hydrogenated amorphous silicon, with 10% H (modelled as H12Si108), reaction Si-H + H2S → Si-SH + H2 of one molecule with one Si-H bond, at one 1.49 Å bond picked as typical, with the attacked Si bonded to 2 H and 2 Si, and the leaving H to 1 Si, in the product by r²SCAN+rVV10 (remark: a learned potential made the glass) => distance from the attacked Si to the molecule's S 2.15 Å